Compound	Symmetry	System	Functional	Result
Hf0.1Ti0.9S3	P21/m	random mixed crystal	HSE	bandgap calculated with spin–orbit coupling (SOC) 1.15 eV; theoretical minimum direct energy gap 1.18 eV; theoretical bowing parameter b of the energy gap 0.23 eV
La2AgP2O (010)	C2/m	terminated by La2AgP2O over La2AgP2O	r²SCAN	isotropic surface stress f (tensile positive) 1.2 N/m